DFT results

Q: What does HSE06 + Boltzmann transport with a constant mean free path give for tetragonal CaCu9Cd2 (P4/mbm) (cell and coordinates from the r²SCAN meta-GGA) (remark: the same calculation in r2SCAN missed its lab check)?
A: The weak-field ordinary Hall coefficient at 295 K with the magnetic field along the a axis is -0.842 ×10⁻¹⁰ m³/C, the ordinary weak-field Hall coefficient at 295 K with the field along the c axis (negative for electron-like carriers) is -2.05 ×10⁻¹⁰ m³/C and the 295 K ordinary Hall coeff. (low field, avg. over directions, − for electrons, + for holes) is -1.25 ×10⁻¹⁰ m³/C.